Simulation summary

Compound & Space group & Method & Remark & Atomic volume [Å^3/atom] \\
\hline
EuAg3Ga & I4mm, no. 107 & PET-OMat-S (machine-learned potential) & doubtful: it relaxed to a cell whose proportions differ from the given one's by over 8% & 22.5 \\